Simulation summary

Calculations on HgSnBi2 in Fm-3m with PET-OMAD-S (machine-learned potential) yield an elastic constant C11 of 43.79 GPa, an elastic constant C12 of 61.56 GPa and an elastic constant C44 of 9.97 GPa. With rev-vdW-DF2, we obtain for TaS2 in R-3m (+3.6% uniaxial strain along [11-20], other dimensions held) a density of states within about 0.2 eV of the Fermi level of 0.554 states/eV per atom, an energy relative to the unstrained cell of 11.69 meV/atom and a uniaxial stress, positive in tension of 5.287 GPa. With PBEsol, we obtain for Ni8VTi in Pmmm a density of states within about 0.2 eV of the Fermi level of 1.384 states/eV per atom. Calculations on Sr2CPNIBr in Pm (using the Ba2CPNIBr cell parameters) with DD-r²SCANH yield a theoretical band gap of 4.59 eV.